Simulation summary

intermetallic TaIr₅Al₄ (P4/mmm, tetragonal), neutral Al-on-Ir antisite (AlIr) (8-fold site), 40 atoms per supercell by r2SCAN => mean outward shift of the defect site's first shell of neighbours 0.046 Å, largest shift of a host atom 0.048 Å